Computed values

WC predicts that AsInPd2Zr2 (I-42d) has a computed energy gap of 0.48 eV.
HSE06 gives Nb3P8Ta (P1) a computed energy gap of 0.00 eV.
evGW@r2SCAN predicts that Mo3WO12 (Cm) (+2% biaxial strain in the (001) plane) has a computed energy gap of 4.11 eV.
Experiment gives WO3 (P21/c) a band gap of 2.7 eV (n-type). vdW-DF-cx gives monoclinic WO3 (P21/c) (+4.5% shear strain between [010] and [001]) a computed energy gap of 1.51 eV.
In experiments on GeSb4Te7 (amorphous), the optical gap is 0.5 eV (film, optical transmission). HSE06 predicts that hexagonal GST147 (sheared by +4.5% between the [0001] and [1-100] axes) has a computed energy gap of 0.53 eV.
LDA predicts that AgAu2In2Pd (R3m) has a computed energy gap of 0.00 eV.
GW (G0W0 from r2SCAN) gives BiLi3O4 (I-43m) (in the unit cell of Li3NbO4) a computed energy gap of 3.74 eV.
PBEsol gives Co4NbTa (P6_3mc) a computed energy gap of 0.00 eV.
Measurements on Mo3Ge (A15, Pm-3n) find a band gap of 0 eV (a metal, no gap). HSE06 gives Mo3Ge (P63/mmc) a computed energy gap of 0.00 eV.
HSE06+D3 predicts that H7N3O3Sn (P2_1/c) has a computed energy gap of 5.32 eV.
SCAN0 predicts that Bi3CdCsMg3 (Pmm2) has a computed energy gap of 1.52 eV.
LDA predicts that O11Sc2Si4 (P-1) (under 3 GPa) has a computed energy gap of 4.06 eV.